Task: estimate the HSE06 hybrid DFT result for Pd on Ta's site in ferroelectric LiTaO3 in R3c (with the pure elements as reservoirs) (remark: a hybrid suits this metal reservoir poorly; not checked against measurements).
Answer: defect formation energy with E_F halfway between the VBM and CBM 10.24 eV, favored charge state for the Fermi level at the gap center -1 e, E_f(q = +2, E_F = E_VBM) 9.51 eV, E_f(q = +1, E_F = E_VBM) 10.53 eV, E_f(q = 0, E_F = E_VBM) 11.72 eV and E_f(q = -1, E_F = E_VBM) 12.96 eV

Task: estimate the r2SCAN meta-GGA result for the 15 O atoms (those within 4 Å of the defect) at an O vacancy holding one H (charge +1; as H on metal; the missing O was bonded to 1 In and 2 Ga; nearest metals In at 1.6 Å, Ga at 1.9 Å, Ga at 3.2 Å, In at 3.2 Å and Ga at 3.3 Å) in In-Ga-O in the amorphous phase (In:Ga at. ratio 2:1) (remark: not checked against measurements; a learned potential made the glass; includes a lasting rearrangement of the glass; without the cell's charged background, about 0.2 eV higher per unit of positive charge).
Answer: mean O 1s binding energy shift in the initial-state approximation, relative to the same atoms without the defect -0.08 eV

Task: estimate the HSE06 hybrid DFT result for a complex of a Zn-on-Sn substitution and a Nb-on-Sn substitution (Zn_Sn–Nb_Sn) in rutile O2Sn (charge 0, spin 1/2, about Cs symmetry, nucleus: Sn with 6 O at 2.01 to 2.14 Å, 2.14 Å from the atom with the most spin) (remark: the isotropic part lacks core polarization).
Answer: a_iso(¹¹⁹Sn) 140 MHz and axial component b of the tin-119 hyperfine tensor (A∥ = A_iso + 2b) 5.49 MHz

Task: estimate the r²SCAN+rVV10 on rev-vdW-DF2 geometries result for an ordered monolayer of the silanetriol C6H8O3Si (O-H* + R-Si(OH)3 → O-Si(OH)2R* + H2O, R = phenyl) on hydroxylated monoclinic ZrO2(-111) with 4.5 bridging OH per nm² (remark: not checked against measurements; the silanes aren't cross-linked; a small difference, which magnifies errors; at one density or more, includes a rearrangement of the surface; at one density or more, protons moved, so the layer isn't quite the equation's product).
Answer: differential reaction energy per molecule from 2.25 to 4.51 molecules/nm² (negative = favorable) -1.0 eV

Q: What does ωB97M-V/C-PCM//B3LYP-D4 give for Si–Cl bond scission by HF2⁻(aq) in the Si(SiH3)3–Cl cluster representing a halogen-etched Si surface (6 further explicit waters, etchant at 1 mol/L, associative path) (remark: this method missed its lab check; rough, as its top isn't a saddle)?
A: The Gibbs energy of activation at 25 °C taken as the largest increase from the reactants or any preceding minimum is 52.4 kJ/mol and the log₁₀(k_TST/s⁻¹) per bond (25 °C, [etchant] = 1 M) is 3.6.

Q: What does r²SCAN ΔSCF on r²SCAN+rVV10 geometries give for a surface Hf atom (bonded to 6 O, and to N of the adsorbate; 1.5 Å below the adsorbate-free surface's top heavy atom; one of 2 alike) beside intact adsorbed W(NtBu)2(NMe2)2 on hydroxylated monoclinic HfO2(-111) surface (2.3 terminal OH/nm², 2.3 bridging OH/nm²) (coverage 0.57 per nm²) (remark: its lab check passed, but had no case like this; its calibration, in a metal, may not carry over; at best metastable, as a reacted form is lower; less sure for a transition metal in a compound)?
A: The Hf 4f7/2 core ionization energy (relative to the vacuum level of the surface with no adsorbate, calibrated using one experimental peak) is 21.27 eV.

Q: What does LAK on r²SCAN geometries give for the metal with the most spin at an O vacancy (charge +1) in Ga-Zn-O in the amorphous phase (Ga:Zn at. ratio 1:1) (remark: not checked against measurements; a learned potential made the glass; the isotropic part lacks core polarization; such forms are almost never the stable ones; some sites may ionize in a larger cell; some sites aren't minima in HSE06)?
A: The isotropic ⁶⁹Ga hyperfine coupling, mean over 28 sites where that is Ga is 2094 MHz, the minimum isotropic ⁶⁹Ga HFC over 28 sites where that is Ga is 794 MHz, the maximum ⁶⁹Ga A_iso over 28 sites where that is Ga is 4385 MHz and the 1σ spread of ⁶⁹Ga A_iso over 28 sites where that metal is Ga is 923 MHz.

Q: What does ωB97M-V//ωB97X-D3(BJ) give for the reaction of BBrI2 with HI to form BI3 and HBr in the gas phase?
A: The enthalpy change of the reaction at 298 K is 16.2 kJ/mol, the reaction Gibbs free energy (T = 100 °C, p = 1 bar) is 19.9 kJ/mol, the reaction Gibbs free energy (T = 200 °C, p = 1 bar) is 21.0 kJ/mol, the reaction Gibbs free energy (T = 300 °C, p = 1 bar) is 22.1 kJ/mol and the reaction Gibbs free energy (T = 400 °C, p = 1 bar) is 23.3 kJ/mol.

Q: What does rev-vdW-DF2 give for the reaction AlH(CH3)2* → Al(CH3)2* + H* on Al-terminated γ-TiAl(110) precovered with 7.3 I per nm² (1.37 nm² cell) (remark: this method missed its lab check on clean surfaces' barriers; the surface itself rearranges; the layer rearranges into a lower form than its reference; an adsorbed state may be short-lived; the layer has a lower arrangement that the search missed; counts from the reactant's rearranged layer; the search may have missed a lower arrangement of the layer; may include a further rebuilding of the surface; the barrier may be too low, as DFT didn't follow the whole path)?
A: The activation barrier relative to the adsorbed reactant is 0.39 eV and the reverse reaction barrier with respect to separately adsorbed products is 1.30 eV.

Task: estimate the r²SCAN+rVV10 result for the band of the O-H stretch of hydrogen-bonded OH bonded to Si (the lower in wavenumber of 2 such; one mode per cell) at the reacting site after the step Al-O-H* + Hf(NMe2)4 → Al-O-Hf(NMe2)3* + HNMe2 (earlier: AlMe3 monomer binds at O-H and loses Me as CH4, then H2O replaces the grafted group's Me with OH, releasing CH4 (twice)) on alpha-cristobalite SiO2 (101) surface carrying 4.9 × 10¹⁴ single silanols/cm² (1.6 nm² cell) (remark: not checked against measurements; the product may have lower forms).
Answer: I_IR per cell (E ⊥ surface) 1400 km/mol

Task: estimate the LAK on r²SCAN geometries result for an O atom (bonded to 3 In and 1 Zn; to 2 In and 2 Zn without the defect; 1.91 Å from the defect) at an O vacancy holding two H (charge +2; as one H on metal and a hydroxyl; the missing O was bonded to 1 In and 3 Zn; nearest metals Zn at 1.7 Å, In at 1.9 Å, Zn at 2.2 Å, Zn at 2.7 Å and In at 3.3 Å) in In-Zn-O in the amorphous phase (In:Zn at. ratio 1:2) (remark: such values missed their lab check; a learned potential made the glass).
Answer: ¹⁷O quadrupole coupling constant (C_Q) 2.72 MHz

Q: What does r²SCAN on HSE06 geometries give for Mg on Ga's site next to Zn on Ga's site in beta-Ga2O3 in C2/m (charge -1, spin 1/2, on the Ga site with 4 O at a mean 1.84 Å and the Ga site with 6 O at a mean 2.00 Å, about C1 symmetry, nucleus: O with 1 Ga at 1.88 Å, 1 Zn at 1.99 Å and 1 Mg at 2.07 Å, with the most spin) (remark: in a test radical the isotropic part was over 25% off the all-electron value)?
A: The ¹⁷O A_iso is -95.9 MHz and the electron–nuclear dipolar coupling constant T for ¹⁷O (A∥ = A_iso + 2T) is -108 MHz.

Task: estimate the HSE06 band edges on the r²SCAN+rVV10 line-up result for a shorted capacitor of polar (Pca21) Hf0.5Zr0.5O2 (001) between Ta-ended TaN(111) electrodes (8 cation planes thick, ordered alloy, rock-salt TaN strained to fit the film, abrupt single-domain model, polarization counted from cubic fluorite, with 1/2 O removed for each outermost cation at its top interface, polarized away from the top interface) (remark: this method missed its lab check; an electrode reconstructed).
Answer: conduction-band offset from the electrode Fermi level (P away from the interface) 1.70 eV, E_C − E_F at the interface that the polarisation points towards 2.26 eV, Φ_p (P pointing away from the interface) 4.08 eV and depth of the valence-band maximum below the electrode Fermi level (P toward the interface) 3.52 eV

Task: estimate the LC-ωPBE-D3(BJ)/SMD//B3LYP-D4 result for the reaction of H2O2 with WO2(OH)–OWO2OH (model compound for WO3) in water that cleaves the W–O linkage but not the reagent's O–O bond (3 further explicit waters, etchant at 1 mol/L, a path on which the metal first binds the new group) (remark: this method missed its lab check; the change with temperature is unreliable; the metal has fewer neighbors than in many solids, so may react far more easily than its film; the metal may hold too few waters; ωB97M-V's barriers on metals are below measured ones; forms with a further bridge, which can be much lower, were left out).
Answer: log₁₀(k_TST/s⁻¹) per bond (80 °C, [etchant] = 1 M) 4.5

Q: What does HSE06 hybrid DFT give for an O vacancy near the interface of amorphous La2O3 on amorphous SiO2 (4.0 Å into the amorphous La2O3 from interface 2, at a site bonded to 4 La) (remark: one site in one model)?
A: The total spin magnetization in charge state 0 is 0.00 Bohr magnetons and the d_min(La–La) across the vacancy, q = 0 is 3.77 Å.

Q: What does r2SCAN meta-GGA give for a Zn atom (bonded to 4 O; 3.08 Å from the defect) at an O vacancy holding one H (charge +1; as H on metal; the missing O was bonded to 1 In and 3 Zn; nearest metals In at 1.8 Å, Zn at 2.1 Å, Zn at 2.3 Å, Zn at 3.1 Å and Zn at 3.3 Å) in amorphous In-Zn oxide (In:Zn = 1:1) (remark: such values missed their lab check; a learned potential made the glass; includes a lasting rearrangement of the glass)?
A: The ⁶⁷Zn C_Q is 50.6 MHz and the asymmetry η_Q of the quadrupole coupling tensor is 0.23.

Q: What does r²SCAN+rVV10 give for the etch step (*N)SiF3 + HCl(g) + NH3(g) → *NH + NH3(g) + SiClF3(g) (HCl breaking the last Si-N back bond, with NH3 as the proton's relay; once the site has reacted with 2 HF) on β-Si3N4(0001) with 6.0 NH2 and 6.0 NH per nm² (1.50 nm² cell) (remark: this method missed its lab check on barriers; a higher saddle may lie on the way; a proton is already shared or passed in the adsorbed state)?
A: The activation barrier relative to the adsorbed reactants is 1.29 eV and the effective activation energy E_a,eff (largest rise from any state to any subsequent state, desorption included) is 1.62 eV.

Q: What does DD-PBE0 on HSE06 geometries give for a complex of a Si-on-Al substitution and a S-on-N substitution (Si_Al–S_N) in wurtzite AlN in P63mc (charge +1, spin 1/2, about Cs symmetry, nucleus: Al with 4 N at 1.88 to 1.91 Å, 3.17 Å from the atom with the most spin, mean of 2 alike)?
A: The ²⁷Al quadrupolar coupling constant is 2.34 MHz and the Voronoi spin population of the atom is 0.011 electrons.

Task: estimate the rev-vdW-DF2//r²SCAN+rVV10 result for the ligand transfer F* + TiCl4 → Cl* + TiFCl3, which hands Cl to a top Ga atom (originally bonded to 5 F) on amorphous GaF3 (1.39 nm² cell) (remark: not checked against measurements; a ligand has nearly transferred in the adsorbed state; one site of one small amorphous model).
Answer: pre-reaction adsorption energy, negative for a bound state -1.05 eV

Q: What does r2SCAN meta-GGA give for an O atom (bonded to 3 In and 1 Ga; 3.38 Å from the defect) at an O vacancy holding one H (charge -1; as H on metal; the missing O was bonded to 1 In, 1 Ga and 1 Zn; nearest metals Zn at 1.5 Å, Ga at 1.8 Å, In at 2.0 Å, Ga at 2.7 Å and Zn at 3.5 Å) in amorphous In-Ga-Zn-O (In:Ga:Zn = 2:1:1) (remark: such values missed their lab check; a learned potential made the glass; the structure isn't a minimum in HSE06; it may ionize in a larger cell; metals trap two of the electrons, and in HSE06 such forms are almost never as stable as charge +1)?
A: The ¹⁷O quadrupole coupling constant (C_Q) is -2.38 MHz and the asymmetry η_Q of the quadrupole coupling tensor is 0.43.

Q: What does binary-encounter-Bethe (BEB) theory on G0W0 levels//ωB97X-D3(BJ) give for gaseous Fe(OAc)3 (name: tris(acetato)iron) (remark: not checked against measurements)?
A: The electron-impact TICS at 12 eV is 0.306 Å², the electron-impact TICS at 15 eV is 2.04 Å², the electron-impact TICS at 20 eV is 6.99 Å², the electron-impact TICS at 30 eV is 15.2 Å², the electron-impact TICS at 50 eV is 23.1 Å² and the electron-impact TICS at 70 eV is 25.7 Å².

Task: estimate the RPBE on r²SCAN geometries result for Re migration by the vacancy mechanism in PtAl2 in Fm-3m (on Al's site, paired with a vacancy of Al) (remark: not checked against measurements; a structure wasn't relaxed in its final electronic state; activation energies built on it missed their lab check).
Answer: migration energy for three-dimensional diffusion 2.14 eV and highest saddle-point energy for solute jumps, relative to the most stable solute–vacancy pair 2.14 eV

Q: What does r²SCAN molecular dynamics give for the recoil ejection of CuBr from the surface of Br/Cu(111) at a coverage of 6.1 atoms/nm² (kick along the outward normal to the group CuBr as a whole with ligands that it shared with its neighbours, which has 9 Cu-Cu and 2 Br-Cu bonds to the surface and whose Cu lies 2.03 Å below the highest atom, 0.66 nm² cell at 0 K, one trajectory after a recoil of 6.232 eV)?
A: The potential energy gained by the system at time 20.69 fs is 0.67 eV, the potential energy gained by the system at time 36.86 fs is 1.28 eV, the potential energy gained by the system at time 59.95 fs is 2.00 eV, the potential energy gained by the system at time 81.25 fs is 2.70 eV, the potential energy gained by the system at time 106.4 fs is 3.31 eV and the potential energy gained by the system at time 131.56 fs is 3.64 eV.

Task: estimate the r²SCAN+rVV10 result for the etch step (*Si)2(*SiI)SiI + H2O(g) + H2O(g) → (*Si)2(*SiI)Si(OH) + HI(g) + H2O(g) (H2O replacing I, with a second H2O as the proton's relay) on Si(100)-(2×1):I with one I per dimer atom (1.18 nm² cell) (remark: includes the strain of a crowded layer).
Answer: Si-O distance at the transition state (a bond that the reaction forms) 1.74 Å, O-H distance at the transition state (a bond that the reaction forms) 1.11 Å, I-H distance at the transition state (a bond that the reaction forms) 2.27 Å, O-H bond length at the saddle point, shorter of two broken bonds 1.02 Å, transition-state O-H bond length, longer of the two bonds broken 1.29 Å and scissile Si–I bond length in the transition structure 3.32 Å

Q: What does DFT (PBEsol) give for t-phase Hf0.5Zr0.5O2 (space group P42/nmc) with 9.38 cation% Sc and 9.38 cation% P (stress-free, one quasi-random Hf13Zr13Sc3P3O64 cell) (remark: the same calculation in r2SCAN+rVV10 missed its lab check; the tetragonal cell is distorted, and is tetragonal only on average)?
A: The ΔE relative to the polar Pca2_1 phase is -126.1 meV per formula unit.

Task: estimate the PBEsol ΔSCF on r²SCAN+rVV10 geometries result for an S atom (in CH3O3S; bonded to 3 O and C) of the adsorbed product of the step OH* + MeSO3H → O3SMe* + H2O on (111) facet of Y2O3 in the bixbyite structure, hydroxylated to 3.1 bridging OH per nm² (coverage 0.52 per nm²) (remark: its lab check passed, but had no case like this; the product may have lower forms).
Answer: S 2p3/2 core ionization energy (relative to the vacuum level of the surface with no adsorbate, calibrated using one experimental peak) 172.83 eV

Task: estimate the DD-PBE0 on HSE06 geometries result for a complex of an interstitial H atom and a W-on-Hf substitution (H_i–W_Hf) in HfO4Zr in Pc (polar orthorhombic phase, Hf and Zr in alternate (001) planes, charge -1, spin 1, about C1 symmetry).
Answer: total spin-up minus spin-down population of the H atoms 0.07 electrons, total spin-up minus spin-down population of the Hf atoms 0.03 electrons, total spin-up minus spin-down population of the O atoms 0.40 electrons, total spin-up minus spin-down population of the W atoms 1.44 electrons and total spin-up minus spin-down population of the Zr atoms 0.06 electrons

Task: estimate the r²SCAN+rVV10 result for TiO2 in the anatase structure with 1 Ti vacancy accompanying 4 Ti-site P per 16 formula units (lowest arrangement found, stress-free, space group P1) (remark: not checked against measurements).
Answer: average Ti–ligand bond length 1.905 Å, effective coordination number (ECoN) of Ti 5, average P–ligand bond length 1.535 Å and effective coordination number (ECoN) of P 3.9

Q: What does r²SCAN+rVV10 give for (Mg, Mo)-codoped AlN in the rocksalt structure (6.25% and 2.08% of cation sites, respectively) (stress-free, one quasi-random Al44Mg3MoN48 cell)?
A: The Al effective coordination number is 5.9, the mean bond distance of Al to its bonded neighbours is 2.022 Å, the Mg effective coordination number is 6.0, the mean bond distance of Mg to its bonded neighbours is 2.103 Å, the Mo effective coordination number is 5.8 and the mean bond distance of Mo to its bonded neighbours is 2.006 Å.

Q: What does G0W0@ωB97X-D3(BJ)//ωB97X-D3(BJ) give for gaseous AlCl2(dmp) (name: dichloro(3-dimethylaminopropyl)aluminium) (remark: not checked against measurements)?
A: The vertical ionization energy from occupied level 2 (counted from the HOMO, degenerate levels as one) is 10.8 eV, the vertical ionization energy from occupied level 3 (counted from the HOMO, degenerate levels as one) is 11.1 eV, the vertical ionization energy from occupied level 4 (counted from the HOMO, degenerate levels as one) is 11.2 eV, the vertical ionization energy from occupied level 5 (counted from the HOMO, degenerate levels as one) is 11.6 eV, the vertical ionization energy from occupied level 6 (counted from the HOMO, degenerate levels as one) is 12.0 eV and the vertical ionization energy from occupied level 7 (counted from the HOMO, degenerate levels as one) is 12.6 eV.

Q: What does detailed balance with unit sticking on rev-vdW-DF2 give for N(CH3)3 adsorbed on Al-terminated NiAl(100) (remark: this method missed its lab check on binding energies)?
A: The common logarithm of the desorption rate coefficient k_des in s⁻¹ at 200 °C is 5.3, the common logarithm of the desorption rate coefficient k_des in s⁻¹ at 300 °C is 7.2 and the common logarithm of the desorption rate coefficient k_des in s⁻¹ at 400 °C is 8.6.

Q: What does LAK on r²SCAN geometries give for Si-substituted BAs (F-43m, As-site dopant fraction 6.25%, dopant concentration 2.3×10²¹ cm⁻³) (periodic array of neutral dopants, at the undoped r2SCAN lattice, no spin-orbit coupling) (remark: the same calculation in HSE06 missed its lab check)?
A: The optical effective mass m*_opt (undoped host, rigid bands, same hole concentration) is 0.388 m0 and the bare plasma energy for the same number of holes in the rigid bands of the undoped host is 2.85 eV.